Simulation summary

compound	symmetry	case	method	electronic density of states near the Fermi level (within about 0.2 eV) [states/eV per atom]
tetragonal Pb2SnNbO6	P4/mmm	5 GPa	DFT (LDA)	0.392
BaSrTi2S6	P4/mmm	-	DFT-PBEsol	0.266